First-principles data

interstitial Cl in amorphous Ga-Zn oxide (Ga:Zn = 1:5) (at a site where it rests at charge -1 as a chloride ion, with Cl bonded to Zn at 2.38 Å, Zn at 2.42 Å, Zn at 2.57 Å, Zn at 2.74 Å, Fermi level at the conduction band minimum, against ½Cl2) was studied in HSE06 (relaxed in HSE06) (remark: a learned potential made the glass; not checked against measurements; one site in one model; includes a lasting rearrangement of the glass), where its E_form, charge state -1 equals -1.50 eV. Within optB88-vdW//rev-vdW-DF2, the (213) face of platinum silicide (Pt2Si) (space group I4/mmm) (outer planes as cut: Si/Pt/Pt/Si at depths of 0.0/0.3/1.0/1.3 Å, axes: 4.0 × 4.0 × 6.0 Å) (remark: not checked against measurements) is found to have a surface formation energy (at mid-range chemical potentials) of 1.6 J m⁻². Within r2SCAN, a Ga atom (bonded to 4 O; to 5 O without the defect; 2.50 Å from the defect) at an O vacancy (charge +2; the missing O was bonded to 2 Ga and 1 Zn; nearest metals Zn at 2.0 Å, Ga at 2.2 Å, Ga at 2.3 Å, Ga at 2.5 Å and Ga at 3.3 Å) in amorphous In-Ga-Zn oxide (In:Ga:Zn = 2:1:1) (remark: such values missed their lab check; a learned potential made the glass) is found to have a NQCC C_Q for Ga-71 of 23.9 MHz and an asymmetry parameter of the nuclear quadrupole interaction of 0.32. F on O's site in amorphous InGaZnO4 (at an O site originally bonded to Ga at 1.92 Å, Zn at 2.00 Å, Ga at 2.11 Å, In at 2.25 Å, Fermi level at the conduction band minimum, against ½F2 and ½O2) was studied in HSE06 (remark: a learned potential made the glass; not checked against measurements; one site in one model), where its E_form, charge state +1 equals -0.88 eV and its E_form, charge state -1 equals 0.58 eV. Within r²SCAN+rVV10, ClF3 on hydroxylated α-cristobalite SiO2(101) with 4.9 Q3 silanols per nm² (non-dissociative adsorption, θ = 0.61 nm⁻²) (remark: at best metastable, as a reacted form is lower in r2SCAN+rVV10) is found to have a minimum Cl-O distance between adsorbate Cl and surface O of 2.38 Å, a shortest hydrogen bond donated by surface O-H groups, H···F distance of 1.80 Å and a largest-magnitude change in Cl-F bond length on adsorption (signed) of 0.129 Å. Within rev-vdW-DF2, the reaction CH2CCHCCH* + O* → CHCCHCCH* + OH* on Mo(110) is found to have a stretched C-H bond length in the TS geometry (bond breaking) of 1.52 Å, a forming H-O bond distance at the TS of 1.23 Å, a magnitude of the imaginary vibrational wavenumber at the saddle point, slab kept rigid of 1447 cm^-1, a total net Bader charge of the adsorbed species in the TS geometry of -3.08 e and a change in forward activation energy on including zero-point energy of -0.15 eV. Within ωB97X-D3(BJ), the gas-phase ligand-exchange reaction TaCl5 + BH3 → TaHCl4 + BH2Cl is found to have a first reactant's reacting Ta–Cl bond length of 2.27 Å, a MBO(Ta–Cl) for the reacting bond in the first reactant of 1.22, a Hirshfeld atomic charge on tantalum in reactant 1 of 0.61 e, a length of the reacting B–H bond in the second reactant of 1.20 Å, a Mayer bond order of the second reactant's reacting boron–hydrogen bond of 0.98 and a boron partial charge in reactant 2 (Hirshfeld scheme) of 0.18 e. Within transition-state theory on ωB97M-V//r²SCAN+rVV10, the reaction [C2H3O2]* + Ru(dmbd)(CO)3 → [C2H3O2]Ru(dmbd)(CO)2* + CO (Ru(dmbd)(CO)3 = tricarbonyl(2,3-dimethylbutadiene)ruthenium) at a full inhibitor layer of acetic acid (bound by AcOH + NH2* → C2H3O2* + NH3; 4.3 per nm²) on a-Si3N4 with 4.3 NH2/nm² and 4.3 NH/nm² (A = 1.16 nm², P = 10 Pa) (remark: not checked against measurements; a spectator ligand has slipped on or left its metal; from a constrained structure, not a true saddle; its edge-sharing tetrahedra may be unusually reactive; one patch of a glass that a learned potential made; the slab has a lower form; the true top may be higher; with estimated vibrations) is found to have a base-10 logarithm of the per-site net rate in s⁻¹ at 150 °C, assuming no competing reactions of -17.1, a base-10 logarithm of the per-site net rate in s⁻¹ at 250 °C, assuming no competing reactions of -14.5 and a base-10 logarithm of the per-site net rate in s⁻¹ at 350 °C, assuming no competing reactions of -12.8. Within LAK on r²SCAN geometries, an In atom (bonded to 5 O; to 6 O without the defect; 2.44 Å from the defect) at an O vacancy (charge +2; the missing O was bonded to 3 In and 1 Zn; nearest metals In at 2.4 Å, In at 2.4 Å, In at 2.5 Å, Zn at 2.5 Å and Zn at 3.2 Å) in amorphous In-Ga-Zn-O (In:Ga:Zn = 4:1:1) (remark: such values missed their lab check, which had only other elements; a learned potential made the glass) is found to have an indium-115 quadrupolar coupling C_Q of -102 MHz. Within DD-PBE0 on HSE06 geometries, substitutional Fe on the Hf site (Fe(Hf)) in m-HfO2 (charge 0, spin 2, about C1 symmetry, nucleus: O with 3 Hf at 2.09 to 2.19 Å and 1 Fe at 2.26 Å, 2.26 Å from the atom with the most spin) (remark: the ground state is unsure) is found to have a ¹⁷O A_iso of -10.7 MHz, a ¹⁷O anisotropic hfi parameter (A∥ − a)/2 of -3.07 MHz, a ¹⁷O NQCC of -1.29 MHz and a Voronoi spin population of the atom of 0.063 electrons. Within transition-state theory on rev-vdW-DF2//r²SCAN+rVV10, the reaction SnCl4(g) + H* → SnCl3* + HCl(g) (exchange with a surface group; the two bonds swap partners) at a surface Si atom on H-terminated Si(110) (slab model with a 1.25 nm² lateral cell) (remark: not checked against measurements) is found to have a log10 k_ads→TS (k in s⁻¹) at 800 °C of 5.4. HF2⁻-induced Si–N scission of Si(OSiH3)(NH2)2-NHSiH3 (SiON cluster model) in water (associative pathway, 3 additional explicit waters, etchant concentration 1 mol/L) was studied in B3LYP-D4/C-PCM (remark: this method missed its lab check; probably overstates the barrier, as another protonated group would leave first; ωB97M-V's Si-N barriers are far below those from measured etch rates), where its free energy difference at 25 °C between the two points that fix the ωB97M-V barrier (upper minus lower) equals 72.7 kJ/mol. gaseous Pd(OAc) (name: (acetato)palladium) was studied in B2GP-PLYP-D3(BJ)//ωB97X-D3(BJ) (remark: not checked against measurements), where its adiabatic ionization potential equals 8.51 eV, its EA_ad (rearranged anion structure) equals 1.55 eV and its vertical detachment energy of the rearranged anion equals 2.57 eV. Within r²SCAN ΔSCF on r²SCAN+rVV10 geometries, an O atom (bonded to C and Ge; one of 4 alike) of gaseous tetraethoxygermane (Ge(OEt)4) (isolated, in vacuum) is found to have an O 1s XPS binding energy on the vacuum scale with single-line experimental calibration of 537.37 eV, an O 1s CLS relative to O coordinated to 2 H in an isolated H2O molecule of -2.53 eV, an O 1s binding-energy shift excluding final-state relaxation, relative to O coordinated to 2 H in gaseous H2O of -0.19 eV and a final-state contribution to the O 1s core-level shift relative to O bonded to 2 H in gas-phase H2O of -2.34 eV. Within r²SCAN+rVV10, monoclinic (P21/c) Hf0.5Zr0.5O2 where La and Si occupy 6.25% and 3.12% of the cation sites and compensating vacancies occupy 1.56% of the O sites (zero stress, one Zr15Hf14La2SiO63 special quasirandom structure (SQS)) is found to have an effective coordination of La atoms of 6.4, a mean bond length of lanthanum atoms of 2.369 Å, an effective coordination of Hf atoms of 6.4, a mean bond length of hafnium atoms of 2.116 Å, an effective coordination of Zr atoms of 6.5 and a mean bond length of zirconium atoms of 2.137 Å. The mean spectrum of 8 random O atoms in amorphous Ga2O3 (defect-free, melt-quenched sample 2, broadened by 1 eV, energy scale aligned to the experimental peak of ZnO) was studied in LAK with a full core hole on r²SCAN geometries (remark: such values missed their lab check; a learned potential made the glass), where its O K-edge XANES onset energy at σ = 0.25 Mb equals 532.85 eV, its O K-edge XAS centroid (528–548 eV) equals 538.87 eV, its O K-edge XAS peak position (1st of 2 peaks) equals 534.4 eV and its absorption peak position E_peak at the O K edge (peak 2 of 2) equals 538.6 eV.